Simulation summary

initially clean Ni(111) after adsorption of 1.6 H atoms per nm², removal of one surface atom as Ni(g), 0.62 nm² surface cell; RPBE//r2SCAN+rVV10 (remark: not checked against measurements; an upper bound; its electronic state is in doubt); removal energy at the easiest site found, with any ligands taken from the surface 5.21 eV
rutile cell of 16 TiO2 formula units with 2 Ti replaced with Sc and 1 O atom removed, stress-free P1 structure, lowest-energy arrangement identified; HSE06 on r2SCAN+rVV10 geometries (remark: not checked against measurements; the rutile cell can't hold a distortion that may lower it); calculated Eg 3.6 eV
Sn_Ga with an additional F near the a-SiO2/a-InGaZnO4 interface, model 2, 2.5 Å into the a-InGaZnO4 from interface 1; DFT (r2SCAN) (remark: one site in one model; one charge is only metastable; the glass itself may hold the carrier; includes a wider rearrangement of the stack; its depth differs with its charge; the same calculation in HSE06 missed its lab check); +2/+1 CTL referenced to the VBM of amorphous InGaZnO4 1.94 eV; +2/0 CTL referenced to the VBM of amorphous InGaZnO4 -0.37 eV
free pair of neutral silicon and osmium atoms, zero of energy at infinitely separated atoms, lowest electronic state obtained; scalar-relativistic LDA (remark: not checked against measurements); interaction energy at a separation of 0.25 Å 9899.5 eV; interaction energy at a separation of 0.3 Å 6311.2 eV; interaction energy at a separation of 0.35 Å 4229.1 eV; interaction energy at a separation of 0.4 Å 2940.2 eV; interaction energy at a separation of 0.45 Å 2086.3 eV; interaction energy at a separation of 0.5 Å 1502.6 eV
gaseous SiOF, name: fluorooxosilicon; ωB97X-D3(BJ); ZPVE 0.148 eV
amorphous Ta2O5 with 4.7 OH per nm², reaction C5H7O2* + H2O → Hacac + OH* at a full inhibitor layer of acetylacetone (enol) (bound by Hacac + OH* → C5H7O2* + H2O; 3.1 per nm²), 1.27 nm² cell, gas at 10 Pa; transition-state theory on ωB97M-V//r2SCAN+rVV10 (remark: r2SCAN+rVV10 missed its lab check on layers' densities and losses; one patch of a glass that a learned potential made; the slab has a lower form; the top comes before the co-reactant splits; with estimated vibrations); kB T² d ln k/dT for the reaction from the adsorbed state at 250 °C 0.50 eV; log k (base 10, k in s⁻¹) for the surface reaction from the adsorbed state at 250 °C 7.2; log10(k_−1/s⁻¹) for the reverse step at 250 °C 9.2; log10 of the reactive sticking probability at 250 °C -8.5
hydroxyl-covered wurtzite-type ZnO(0001) bearing 5.6 bridge-bonded OH groups per square nanometer, surface O atom (bonded to H and Zn, and to In of the adsorbate; donating an H bond to O; 0.6 Å above the adsorbate-free surface's top heavy atom; one of 2 alike) beside reacted InMe3 (split into C2H6In (on O) and CH3 (on Zn)), adsorbed at a surface density of 0.92 × 10¹⁴ per cm²; HSE06 ΔSCF on r2SCAN+rVV10 geometries (remark: its lab check passed, but had no case like this; the slab has an unscreened polarization field; the slab's own field lowers the top's lines by roughly 0.2 eV against the substrate's; other products may be lower); binding energy Eb of the oxygen 1s level with respect to the vacuum level of the surface without adsorbates (calibrated to one measured line) 534.14 eV; oxygen 1s core-electron binding energy shift (ΔCEBE) from the same level in the substrate 1.03 eV
amorphous SiO2 with 4.1×10¹⁴ OH/cm², reaction O-H* + MoO2Cl2 → O-MoO2Cl* + HCl at a full inhibitor layer of acetylacetone (enol) (bound by Hacac → C5H7O2* + H*; 0.7 per nm²), 1.45 nm² supercell; rev-vdW-DF2//r2SCAN+rVV10 (remark: not checked against measurements; one patch of a glass that a learned potential made; the slab has a lower form); ΔETS (vs. separated reactants) -0.16 eV; Ea from the adsorbed state 0.65 eV; ΔEr for forming the adsorbed products from the non-interacting reactants -0.64 eV; reaction energy including product desorption, relative to the separated reactants -0.14 eV
the reactant complex of the gas-phase insertion MoH2Cp2 + SiH2 → MoH(SiH3)Cp2, singlet; ωB97M-V//ωB97X-D3(BJ) (remark: not checked against measurements); enthalpy relative to the separated reactants at 298 K -96.9 kJ mol⁻¹
bare Mo(110), reaction MoCl5 → MoCl4* + Cl* at a full inhibitor layer of 2,2,6,6-tetramethyl-3,5-heptanedione (enol) (bound by Hthd → C11H19O2* + ½ H2; 1.3 per nm²), less one molecule per cell,, 1.54 nm² cell, gas at 10 Pa; transition-state theory on rev-vdW-DF2//r2SCAN+rVV10 (remark: not checked against measurements; an upper limit; with estimated vibrations); log10 of the reactive sticking probability at 400 °C 0.0
gas-phase dissociative electron attachment e⁻ + InCl2(Me-amd) → InCl2 + Me-amd⁻, Me-amd: N,N'-dimethylacetamidinato; r2SCAN-D4//ωB97X-D3(BJ) (remark: not checked against measurements); thermodynamic energy threshold E_thr at 0 K 1.69 eV
gas-phase reaction Ru(thd)2(CO)2 → Ru(thd)(CO)2 + thd, thd: 2,2,6,6-tetramethyl-3,5-heptanedionato; ωB97M-V//PBE0-D3(BJ) (remark: not checked against measurements); BDE at 298 K 332.5 kJ mol⁻¹; Gibbs free energy change of the reaction at 298 K and 1 bar 258 kJ mol⁻¹; Gibbs free energy change of the reaction at 500 K and 1 bar 206 kJ mol⁻¹; Gibbs free energy change of the reaction at 700 K and 1 bar 154 kJ mol⁻¹
gaseous Ni(vtms)(CO), name: carbonyl(vinyltrimethylsilane)nickel; ωB97M-V//ωB97X-D3(BJ) (remark: not checked against measurements); first adiabatic ionization energy (cation relaxes to a rearranged structure) 6.39 eV
clean Si(001)-(2×1) capped with a single atomic layer of Ge, reaction SiHCl3(g) → SiHCl2* + Cl* (dissociative adsorption; the two halves go to the two atoms of one dimer) at whichever two nearby dimer atoms give the lowest path (bare Ge and bare Ge), 2.36 nm² surface cell; r2SCAN+rVV10 (remark: this method missed its lab check on barriers); activation barrier from the adsorbed state 0.37 eV; relative energy of the transition state (zero = separated reactants) -0.05 eV; reverse activation energy 1.61 eV; overall barrier height, largest energy difference between any state and a later, higher one 0.37 eV
clean (0001) surface of ruthenium, C atom (bonded to O and Ru, and to 3 Ru of the surface; one of 3 alike) of intact adsorbed tricarbonyl(1,3-cyclohexadiene)ruthenium, adsorbed at a surface density of 0.99 × 10¹⁴ per cm²; r2SCAN on r2SCAN+rVV10 geometries (remark: at best metastable, as a reacted form is lower); atoms-in-molecules (AIM) charge on C in the ground state 0.43 e; Q_Bader of C (final state, incl. core-hole charge) -0.26 e; Bader electrons gained by the adsorbate upon core-hole creation (overestimates the charge transfer) 1.07; peak-to-peak variation of the initial-state carbon 1s shift among like atoms 0.10 eV
V_OH defect (one H inside an O vacancy) in amorphous InGaZnO4, charge state -1, H bonded to Ga (1.61 Å) and In (1.98 Å), closest O 2.45 Å away from H; DFT (r2SCAN) (remark: a learned potential made the glass; this method's wavenumbers just missed their lab check); highest harmonic wavenumber of H 1756 cm-1; Bader charge of H -0.48 e
corundum (Al2O3), silicon substituting for aluminum (Si_{Al}), defect charge of -1; DFT (r2SCAN); Si–O distance (4th nearest O atom) 2.37 Å; Si–O stretching force constant for the 4th nearest O atom 1.2 eV/Å²; Si–O distance (5th nearest O atom) 2.40 Å; Si–O stretching force constant for the 5th nearest O atom 0.6 eV/Å²; Si–O distance (6th nearest O atom) 2.43 Å; Si–O stretching force constant for the 6th nearest O atom 1.2 eV/Å²
Si(111) with top-site H termination (one H per top Si atom) and 0.9 I per nm² substituted for H, reaction H(surface) + 1/2 I2(g) → I(surface) + 1/2 H2(g), 1.15 nm² surface cell; RPBE//r2SCAN+rVV10 (remark: r2SCAN+rVV10 missed its lab check on metals); mean reaction energy between zero coverage and this coverage -0.71 eV
SiOH on the Si-terminated (110) surface of Mo5Si3; rev-vdW-DF2 (remark: this method missed its lab check); formation energy (gas-phase references: H2O, SiH4, H2) -1.38 eV
W(NtBu)2(NMe2)2 adsorbed on TiN(111), with a full layer of O in the places of the next N, and H on one O in three, intact molecule, surface coverage 0.62 nm^-2; r2SCAN+rVV10 (remark: an idealized termination; at best metastable, as a reacted form is lower in r2SCAN+rVV10); shortest hydrogen bond donated by surface O-H groups, H···N distance 1.69 Å; largest change in W-N bond length on adsorption 0.054 Å; largest change in C-N bond length on adsorption 0.024 Å
β-Si3N4(0001) slab terminated by 6.0 NH2 and 6.0 NH per square nanometer of surface, Cl atom (bonded to Ge; Cl-Ge 2.37 Å; one of 2 alike) of intact adsorbed GeCl4, adsorbed at a surface density of 0.67 × 10¹⁴ per cm²; r2SCAN on r2SCAN+rVV10 geometries (remark: a bond of the surface opens); atoms-in-molecules (AIM) charge on Cl in the ground state -0.65 e; Q_Bader of Cl (final state, incl. core-hole charge) 0.04 e; Bader electrons gained by the adsorbate upon core-hole creation (overestimates the charge transfer) 0.16; peak-to-peak variation of the initial-state chlorine 2p3/2 shift among like atoms 0.34 eV
*AlHCl2 → *AlHCl + *Cl on Al3Ta(110) (Al-terminated); r2SCAN+rVV10//rev-vdW-DF2 (remark: this method puts whole depositions too far uphill); energy of reaction with all species adsorbed separately 0.65 eV
V_O defect in amorphous In-Ga-Zn oxide, In/Ga/Zn = 1/1/4, simulation cell of 156 atoms, sample ID 4, Fermi level at the conduction band bottom, energies vs. ½O2; DFT (r2SCAN) (remark: a learned potential made the glass; not checked against measurements; corrected for the glass's own relaxation); ΔEf of the most stable configuration among the sites, q = +2 2.17 eV; ΔEf of the most stable configuration among the sites, q = 0 2.68 eV
gaseous ethylbenzene (PhEt), C atom (bonded to H and 2 C; the 2nd highest in binding energy of 3 such), in the isolated-molecule limit; r2SCAN+rVV10; carbon–hydrogen bond length 1.08 Å; d_C-C 1.39 Å
gas-phase reaction GeMe3I → GeMe3 + I; ωB97M-V//PBE0-D3(BJ); BDE at 298 K 296.1 kJ mol⁻¹; Gibbs free energy change of the reaction at 298 K and 1 bar 256 kJ mol⁻¹; Gibbs free energy change of the reaction at 500 K and 1 bar 228 kJ mol⁻¹; Gibbs free energy change of the reaction at 700 K and 1 bar 201 kJ mol⁻¹
bare (001) surface of monoclinic HfO2, O atom (in C5H7O2; bonded to C, and to 2 Hf of the surface) of reacted acetylacetone (enol) (split into C5H7O2 (on Hf) and H (on O)), adsorbed at a surface density of 0.95 × 10¹⁴ per cm²; r2SCAN ΔSCF on r2SCAN+rVV10 geometries (remark: its lab check passed, but had no case like this; the surface is metastable, as it has a lower form; other products may be lower); binding energy Eb of the oxygen 1s level with respect to the vacuum level of the surface without adsorbates (calibrated to one measured line) 538.25 eV; oxygen 1s core-electron binding energy shift (ΔCEBE) from the same level in the substrate 2.20 eV; initial-state contribution to the O 1s core-level shift relative to the substrate peak 1.58 eV; core-hole screening contribution to the O 1s BE shift relative to the substrate signal 0.62 eV
amorphous In-Ga-Zn oxide (In:Ga:Zn = 10:1:1), O atom (bonded to 4 In; 2.64 Å from the defect) at interstitial H (charge -1; as a hydroxyl; nearest metals In at 2.5 Å, In at 2.6 Å, In at 2.8 Å, In at 2.8 Å and Zn at 3.4 Å); DFT (r2SCAN) (remark: not checked against measurements; a learned potential made the glass; it may ionize in a larger cell; metals trap two of the electrons, and in HSE06 such forms are almost never as stable as charge +1; without the cell's charged background, about 0.2 eV higher per unit of positive charge; with the core hole its sign may differ); O 1s binding energy shift without final-state effects, relative to the O average in the defect-free film -0.03 eV; initial-state O 1s core-level shift (CLS) from the same atom's binding energy in the pristine structure -0.20 eV
amorphous oxide of Ga and Zn in the atomic ratio 5:1, O atom (neighbours Ga at 1.82 Å (which has 3 O), Ga at 1.91 Å (5 O), Zn at 1.97 Å (5 O); 2.67 Å from the defect) at an O vacancy holding one H (charge 0; as H on metal; the missing O was bonded to 2 Ga and 1 Zn; nearest metals Ga at 1.7 Å, Ga at 1.8 Å, Zn at 2.4 Å, Ga at 2.9 Å and Ga at 3.1 Å); LAK on r2SCAN geometries (remark: not checked against measurements; a learned potential made the glass; this form is never the stable one in HSE06); isotropic hyperfine interaction constant of the ¹⁷O nucleus -30.2 MHz; principal value of A(¹⁷O) with the smallest magnitude -18.0 MHz; ¹⁷O HFC tensor principal value of intermediate magnitude -18.4 MHz; ¹⁷O hyperfine principal value (largest in magnitude) -54.2 MHz
initially bare Cu(110), after adsorbing 8.4 F per nm², 0.72 nm² cell; r2SCAN+rVV10; ⟨q_Bader⟩, added F, CN_Cu = 2 -0.67 e; average F-Cu distance for added F with 2 bonded Cu neighbors 1.904 Å
rutile-based superlattice of TiO2 and GeO2 layered parallel to the (100) plane, 2 and 1 cation planes in turn, stress-free, space group Pnnm, the ideal rutile cell's axes, single domain at 0 K and fixed strain; DFT (PBEsol) (remark: the same calculation in r2SCAN+rVV10 missed its lab check; undoped rutile TiO2 comes out much too soft); εr (E ⊥ layers, between ±1 MV/cm) 39.7; P(1 MV/cm) − P(0) normal to the layers 3.42 μC/cm²; stored energy density at an out-of-plane field of 1 MV/cm 1.70 J/cm³
the gas-phase ion-pair formation e⁻ + WCl5(NEtMe) → WCl4(NEtMe)⁺ + Cl⁻ + e⁻; PBE0-D3(BJ)//ωB97X-D3(BJ) (remark: not checked against measurements); thermodynamic energy threshold E_thr at 0 K 6.35 eV
m-O2Zr, fluorine substituting for oxygen (F_{O}), charge 0, spin 1/2, on the O site with 3 Zr at a mean 2.09 Å, about C1 symmetry, nucleus: Zr with 7 O at 2.03 to 2.29 Å, 3.95 Å from the atom with the most spin; r2SCAN on HSE06 geometries (remark: not checked against measurements); quadrupole interaction constant eQV_zz/h for zirconium-91 -27.6 MHz